First-principles data

Compound; Symmetry; System; Theory; Remark; Result
Cs2AgBiCl6; I4/m; (100) surface, 3.8 Å film; DFT (r2SCAN); doubtful: it includes the strain energy of another functional's geometry; surface energy 0.31 J/m²
CsCl-type LaTl; -; (110) facet, film thickness 8.3 Å; DFT (r2SCAN); -; density of states within about 0.2 eV of the Fermi level 1.428 states/eV per atom
Sn2PtS5Se; Cm; sheet, 2 layers; HSE06+D3(BJ); doubtful; ionization energy 6.60 eV
SrSeO3; P21/m; (100) surface, 12.6 Å film; DFT (r2SCAN); -; electron affinity 1.05 eV
VRhNiZn; P4mm; -; SCAN+rVV10; doubtful: it includes the strain energy of another functional's geometry; formation energy -0.32 eV per atom
Ag8Sn3; C2/m; -; DFT (LDA); -; density of states within about 0.4 eV of the Fermi level 0.312 states/eV per atom
HfMoCN; P31m; In substituting for Mo (3-fold site), 1 in 9; PBEsol+DMFT; -; "largest lasting moment of a d shell in the paramagnet 0.109 μB; largest instantaneous moment of a d shell 1.744 μB"
Cs2ZrO3; Cmcm; Sc substituting for Zr, 1 in 6; DFT (r2SCAN); -; substitution energy 3.00 eV
Mn2Co3Al; Cmmm; -; PBEsol+DMFT; -; "largest lasting moment of a d shell in the paramagnet 3.230 μB; largest instantaneous moment of a d shell 3.458 μB"
Nb4Ir3Rh; Pmmm; neutral Ir vacancy (next to 2 Ir, 8 Nb and 2 Rh), 32-atom cell, from the pure elements; r2SCAN+SOC; doubtful: it includes the strain energy of another functional's geometry; formation energy 3.30 eV
MgMoN2; P63/mmc; Sn substituting for Mg, 1 in 8; r2SCAN+rVV10; doubtful: it includes the strain energy of another functional's geometry; substitution energy 6.09 eV
SrFe2PAs; I4mm; neutral Fe vacancy, 25-atom cell, from the pure elements; DFT (r2SCAN); -; formation energy 0.55 eV
TiMoTaC3; C2/m; (010) surface, 13.9 Å film; MS-PBEl; doubtful: it includes the strain energy of another functional's geometry; surface energy 3.32 J/m²
TiAl2; I4/mmm; Hg substituting for Al, 1 in 18; DFT (r2SCAN); -; substitution energy 0.77 eV
PtFeO2; R-3m; (11-20) facet, film thickness 8.3 Å; DFT (r2SCAN); -; "mean distance to the nearest neighbour 1.958 Å; distance between the film's outermost nuclei 7.343 Å; shortest distance between two atoms 1.876 Å"
BeZnSiGeAs4; C2; -; DFT (r2SCAN); -; volume 20.7 Å³ per atom
B4AlSbP2As2; Imm2; -; DFT (PBEsol); -; density of states within about 0.4 eV of the Fermi level 0.120 states/eV per atom
InGaAl2P4; I-4; neutral native phosphorus interstitial, 32-atom host supercell, chemical potentials taken from the elemental phases; DFT (r2SCAN); -; formation energy 3.53 eV
CoNiSn4; R-3m; (11-20) surface, 4.3 Å film; hybrid DFT (HSE06); doubtful: it includes the strain energy of another functional's geometry; surface energy 0.91 J/m²
Ti3CuAl2; P2/m; neutral aluminum vacancy (site 2 of 3), 24-atom host supercell, chemical potentials taken from the elemental phases; DFT (LDA); doubtful: it includes the strain energy of another functional's geometry; formation energy 3.04 eV
LaPd2Sn2; C2/m; -; r2SCAN+SOC; doubtful: it includes the strain energy of another functional's geometry; formation energy -0.84 eV per atom
Ru5Ni3; P3m1; -; SevenNet-l3i5 (machine-learned potential); -; bulk modulus 213 GPa
Mn2AsSb; P-6m2; (11-20) facet, film thickness 5.6 Å; DFT (PBEsol); -; "density of states within about 0.2 eV of the Fermi level 0.663 states/eV per atom; spin polarisation near the Fermi level 7.29 %; largest spin moment on one atom 3.195 μB"
TiNi2Ga; P4/mmm; (110) facet, film thickness 8.5 Å; optPBE-vdW; -; density of states within about 0.2 eV of the Fermi level 0.799 states/eV per atom
HfTe5; -; neutral hafnium antisite on the tellurium site (site 5 of 5) in a sheet, 30-atom simulation cell; DFT (r2SCAN); doubtful: a label or description may not fit the structure that was computed; "calculated widest gap near the Fermi level 0.764 eV; calculated gap between filled and empty levels 0.764 eV"
Sc5NO5; C2/m; -; SevenNet-0 (machine-learned potential); -; bulk modulus 145 GPa
Pd6SnTe2; P-62m; -; hybrid DFT (HSE06); doubtful: it includes the strain energy of another functional's geometry; formation energy -0.52 eV per atom
phenacite-type Ge3N4; -; iron-on-germanium substitution, 1 of 18 replaced; hybrid DFT (HSE06); -; "calculated widest gap near the Fermi level 1.670 eV; calculated gap between filled and empty levels 0.889 eV; net spin moment of the cell 4 μB; largest spin moment on one atom 3.313 μB"
Na2RaAs2; I4/mmm; tin-on-arsenic substitution, 1 of 18 replaced; r2SCAN+D3(BJ)+SOC; doubtful: it includes the strain energy of another functional's geometry; substitution energy 1.26 eV
BaCuBiAs; P4/nmm; (100) surface, 6.5 Å film; hybrid DFT (HSE06); doubtful; density of states within about 0.2 eV of the Fermi level 0.530 states/eV per atom
NbRh2Zn; I4/mmm; (100) surface, 8.1 Å film; optB88-vdW; doubtful: it includes the strain energy of another functional's geometry; surface energy 2.35 J/m²
AlB2-type ScB2; -; carbon-on-boron substitution, 1 of 16 replaced; SOGGA11; -; substitution energy 0.48 eV